Simulation summary

crystal, system, method, remark, ⁷¹Ga quadrupolar coupling constant C_Q [MHz]
amorphous InGaZnO₄, "Ga atom (bonded to 4 O; 3.74 Å from the defect) at an O vacancy holding two H (charge 0; as two H on metals; the missing O was bonded to 3 In and 1 Zn; nearest metals In at 1.8 Å, Zn at 2.0 Å, In at 2.2 Å, In at 2.6 Å and Ga at 3.5 Å)", LAK on r2SCAN geometries, such values missed their lab check; a learned potential made the glass; includes a lasting rearrangement of the glass, -25.4